Computed values

Task: estimate the HSE06 hybrid DFT result for the (100) surface of Na2CrO4 in I-42m, no. 121 (8.3 Å film).
Answer: surface energy 0.29 J/m²

Task: estimate the GGA-PBEsol result for Ca2Au3Zn6 in P-62m, no. 189.
Answer: formation energy -0.38 eV per atom

Task: estimate the HSE06 hybrid DFT result for a niobium-for-vanadium substitution in a sheet of VPtSe4 (1 in 6) (remark: doubtful: the cell isn't fully relaxed).
Answer: substitution energy -0.08 eV

Task: estimate the HSE06 hybrid DFT result for Pb2CdSeTe2 in P-3m1, no. 164.
Answer: lattice constant a 4.439 Å and lattice constant c 10.76 Å